DFT results

formula	symmetry	system	method	remark	energy of substitution [eV]
Cu2HfS2Se	P-1	As atom occupying a Se lattice site, 1 in every 4 substituted	GGA-PBEsol	-	1.1
ScIrRh6	Fm-3m	Lu atom occupying a Sc lattice site, 1 in every 4 substituted	optB88-vdW	doubtful: it includes the strain energy of another functional's geometry	0.5
CaAuAl2	Cmcm	In atom occupying an Al lattice site, 1 in every 16 substituted	GGA-PBEsol	-	0.1
Zr3Pt2PdZn3	P31m	Hg atom occupying a Zn lattice site, 1 in every 9 substituted	LDA	doubtful: it includes the strain energy of another functional's geometry	0.2
Au2Cu	I4/mmm	Hg atom occupying an Au lattice site, 1 in every 18 substituted	GGA-PBEsol	doubtful	0.2
CrSnO2	R-3m	F atom occupying an O lattice site, 1 in every 14 substituted	r²SCAN+rVV10	doubtful: it includes the strain energy of another functional's geometry	0.1
GaBP2	Pmc2_1	Hg atom occupying a Ga lattice site, 1 in every 8 substituted	r²SCAN	-	2.0
Hf3AlN	Cmcm	W atom occupying a Hf lattice site (15-fold site), 1 in every 18 substituted	OFR2	doubtful: it includes the strain energy of another functional's geometry	1.6
HfS3	P21/m	Al substituting for S (site 2 of 3), 1 in 24	r²SCAN+D3(BJ)	doubtful	0.6
HfRuPdGa	I-4m2	Ti substituting for Hf, 1 in 8	GGA-PBEsol	-	0.1
Nb3Ni5Sb5	C2	Mo substituting for Nb (site 1 of 2), 1 in 6	r²SCAN	-	1.6
RbCl2	I4/mmm	S atom occupying a Cl lattice site (6-fold site), 1 in every 20 substituted	r²SCAN	-	2.4
Zr2Rh2Ag	P4/mbm	Ti atom occupying a Zr lattice site, 1 in every 12 substituted	r²SCAN+SOC	doubtful: it includes the strain energy of another functional's geometry	0.3
In2Ga2BAs5	I-4m2	Si atom occupying a B lattice site, 1 in every 5 substituted	GGA-PBEsol	doubtful	-1.5
CaNi4AsP2	P4/mmm	Se atom occupying a P lattice site, 1 in every 8 substituted	PET-OMat-S (machine-learned potential)	-	0.6
MgAgZn	P-6m2	Cd substituting for Zn, 1 in 12	GGA-PBEsol	-	0.1